Calculations on tetragonal Na3LiTe2 (#115) with TASK yield an average electron effective mass of 0.35 m₀. Calculations on orthorhombic Sc5Al3N8 (#71) with r2SCAN meta-GGA yield an average electron effective mass of 0.32 m₀. Calculations on monoclinic Ag2GeS3 (#9) with DFT (PBEsol) (remark: doubtful: the gap is so narrow that the bands may be inverted) yield an average electron effective mass of 0.08 m₀. With mBJ, we obtain for tetragonal BeHg4Te5 (#82) an average electron effective mass of 0.06 m₀. Calculations on trigonal Na2YScS4 (#164) with r2SCAN meta-GGA yield an average electron effective mass of 0.72 m₀. Calculations on BeZn2S2Se (P3m1) with DFT (PBEsol) yield an average electron effective mass of 0.18 m₀. Calculations on tetragonal Cd2PbS2Te (#119) with r2SCAN+rVV10 yield an average electron effective mass of 0.34 m₀. Calculations on tetragonal YSc2InN4 (#123) with SOGGA yield an average electron effective mass of 0.10 m₀. With DFT (PBEsol), we obtain for orthorhombic MgHf2O5 (#63) an average electron effective mass of 0.48 m₀. With r2SCAN+D4, we obtain for KHgBiBr3Cl3 (P1) an average electron effective mass of 0.84 m₀. Calculations on Cs2AcLaSeS3 (Pm) with r2SCAN meta-GGA (remark: doubtful) yield an average electron effective mass of 0.57 m₀. With HSE06 hybrid DFT, we obtain for rhombohedral Ti3Si4C7 (#160) an average electron effective mass of 0.77 m₀. With r2SCAN+D3(BJ), we obtain for tetragonal KNaLiVSe4 (#82) an average electron effective mass of 1.28 m₀. With r2SCAN meta-GGA, we obtain for tetragonal ZnAl6SnN8 (#111) an average electron effective mass of 0.29 m₀. Calculations on InGa2Al2As5 (Cm) with DFT (PBEsol) yield an average electron effective mass of 0.05 m₀. With r2SCAN meta-GGA, we obtain for BaCaZnAs2 (Cmc21) an average electron effective mass of 0.31 m₀. Calculations on tetragonal K2TlPO4 (#121) with r2SCAN meta-GGA yield an average electron effective mass of 1.02 m₀. With rSCAN, we obtain for orthorhombic LiMgTlO3 (#44) an average electron effective mass of 0.26 m₀. With DFT (PBEsol), we obtain for rhombohedral Ga5P4As (#160) (remark: doubtful) an average electron effective mass of 0.32 m₀. With r2SCAN+D3(BJ)-ATM, we obtain for triclinic Ag2Zn2AlInSe6 (#1) an average electron effective mass of 0.12 m₀. Calculations on monoclinic PbSn5Te6 (#12) with r2SCAN meta-GGA (remark: doubtful: the gap is so narrow that the bands may be inverted) yield an average electron effective mass of 0.12 m₀. Calculations on triclinic AgPbAsO4 (#2) with DFT (PBEsol) (remark: doubtful) yield an average electron effective mass of 0.80 m₀. With r2SCAN meta-GGA, we obtain for trigonal CsSnSb (#156) an average electron effective mass of 0.45 m₀. Calculations on rhombohedral Cs3NbSeTe3 (#160) with WC yield an average electron effective mass of 1.03 m₀. Calculations on trigonal LaH2I (#164) with rVV10 yield an average electron effective mass of 1.04 m₀. Calculations on tetragonal YSi2NbO8 (#119) with TM (remark: doubtful) yield an average electron effective mass of 2.22 m₀. Calculations on orthorhombic zirconium orthogermanate (#65) with r2SCAN meta-GGA yield an average electron effective mass of 0.40 m₀. With DFT-LDA, we obtain for Rb5Li3O4 (P-43m) an average electron effective mass of 0.39 m₀. With DFT (PBEsol), we obtain for Sr3SSe2 (Immm) (remark: doubtful) an average electron effective mass of 0.38 m₀. With DFT-LDA, we obtain for tetragonal InAl3Sb4 (#115) an average electron effective mass of 0.15 m₀. With r2SCAN meta-GGA, we obtain for RbRhO2 (R-3m) (remark: doubtful) an average electron effective mass of 1.82 m₀. Calculations on KICl2 (R-3m) with LDA (VWN) yield an average electron effective mass of 0.84 m₀.